First-principles data

PET-MAD-S 1.6 (machine-learned potential) run on Ge5SnN8 [No. 82] finished: Hill-averaged shear modulus G_H = 93.90 GPa, Hill Young's modulus E_H = 241.3 GPa, elastic stiffness constant C11 = 262.6 GPa, elastic stiffness constant C12 = 152.7 GPa, elastic stiffness constant C13 = 151.7 GPa, elastic stiffness constant C33 = 249.0 GPa
DFT (PBE) run on CdZnSn2O6 [No. 146] (remark: doubtful) finished: hole conductivity effective mass (directional harmonic mean) = 2.617 m₀
r2SCAN meta-GGA run on HfWTi2O8 [No. 47] (remark: doubtful) finished: mean density of states in a window of roughly ±0.4 eV centred on E_F = 0.410 states/eV per atom
SevenNet-l3i5 (machine-learned potential) run on K2Nb2O3Se3 [No. 160] (remark: without LO-TO splitting) finished: highest phonon wavenumber at q = 0 (without LO–TO splitting) = 412 cm-1
MACE-MPA-0 (machine-learned potential) run on FeIr2Ni4Ge [No. 123] finished: E_form = -0.11 eV/atom
r2SCAN+rVV10 run on Pb3C2Ge [Pm] finished: mean density of states in a window of roughly ±0.4 eV centred on E_F = 0.189 states/eV per atom
PET-OMat-S (machine-learned potential) run on MoAl [Cmmm], +3% uniaxial strain along [100] finished: lowest Γ-point phonon frequency excluding acoustic modes (imaginary reported as negative) = 97.30 cm-1
DFT (PBE) run on Ni3Sn3Sb [No. 8], (100) biaxial strain, ε = +0.5% finished: computed band-gap energy = 0.00 eV
r2SCAN meta-GGA run on NaMn5F12 [No. 65] finished: largest single-site spin moment (m_max) = 4.610 μ_B
PW91 run on Heusler Ni2MnSn finished: magnetization M = 0.99 μB per atom; vs measured: saturation moment per atom = 1.05 μB (L21, spontaneous magnetisation at 4.2 or 5 K)
DFT (PBE) run on In2NP [P3m1] finished: ρ_calc = 5.431 g/cm3, mean nearest-neighbour distance = 2.296 Å, length of lattice vector a = 3.878 Å, unit cell dimension c = 6.445 Å, average In-site bond length (first coordination sphere) = 2.285 Å
DFT (PBEsol) run on Al6P3AsSb2 [No. 6] finished: mean bond length between the Al site and its 4 nearest neighbours = 2.487 Å
DFT (PBEsol) run on GaTe (gallium monotelluride), freestanding sheet finished: E_form = -0.29 eV/atom
PBE+D3(BJ) run on NbMo3S7Se [No. 156], under biaxial strain of +1% in the (0001) plane, other dimensions fixed finished: mean nearest-neighbour distance = 2.434 Å, shortest bond length from Nb to its first coordination sphere = 2.450 Å, maximum distance from Nb to its first-shell neighbors = 2.451 Å
rigid-ion Morse (force field) run on GeSi2O6 [No. 21], under 12 GPa finished: cell volume per atom = 13.7 Å3/atom
DFT (PBE) run on kesterite-type Cu2HgSnSe4, (001) biaxial strain, ε = -1% finished: length of lattice vector a = 5.822 Å, unit cell dimension c = 12.01 Å, ρ_calc = 6.220 g/cm3, mean nearest-neighbour distance = 2.491 Å, shortest bond length from Cu to its first coordination sphere = 2.428 Å, maximum distance from Cu to its first-shell neighbors = 2.444 Å; vs measured: unstrained Cu2HgSnSe4 (tetragonal, I-42m): density = 6.514 g/cm³ (calculated from lattice parameters, X-ray)